Calculated properties

At the r2SCAN+rVV10 level, the (11-20) surface of YCuTe2 [P3m1] shows a γ_surf of 0.68 J m⁻².
According to r2SCAN+rVV10, the CuPt-ordered In2SbAs (10-11) surface has a γ_surf of 0.68 J m⁻².
At the r²SCAN level, the Ba4ZnO (110) surface [No. 71] (remark: perhaps lowered by a distortion) shows a γ_surf of 0.39 J m⁻².
At the r²SCAN level, the Ag2MgGeS4 (101) surface [No. 82] (remark: may be polar) shows a γ_surf of 0.50 J m⁻².
At the r²SCAN level, the (0001) surface of Co7Ni2 [P-31m] shows a γ_surf of 2.21 J m⁻².
According to r²SCAN, the Mg3WO6 (001) surface [No. 14] has a γ_surf of 1.31 J m⁻².
At the r²SCAN level, the (104) surface of Hf3TaRu4 [P4/mmm] shows a γ_surf of 2.34 J m⁻².
At the r²SCAN level, the AgZn2GaS4 (010) surface [No. 31] shows a γ_surf of 0.44 J m⁻².
According to r²SCAN, the Ag2HgGeSe2S2 (20-1) surface [No. 5] (remark: perhaps lowered by a distortion) has a γ_surf of 0.31 J m⁻².
At the r2SCAN+U level, the Mg2Sn3O8 (0001) surface [No. 186] (remark: may be polar) shows a γ_surf of 0.95 J m⁻².
According to r²SCAN, the (0001) surface of Al2S3 [R-3c] has a γ_surf of 0.31 J m⁻².
At the r²SCAN level, the RaAs8 (111) surface [No. 2] shows a γ_surf of 0.45 J m⁻².
At the r²SCAN level, the Li4Nb2O5 (010) surface [No. 65] shows a γ_surf of 0.86 J m⁻².
According to r²SCAN, the (110) surface of LaYAl4 [F-43m] has a γ_surf of 1.21 J m⁻².
At the r2SCAN+rVV10 level, the (001) surface of LaSbTe [Pnma] shows a γ_surf of 0.84 J m⁻².
At the r²SCAN level, the Ti5GeSi2 (110) surface [No. 63] shows a γ_surf of 2.14 J m⁻².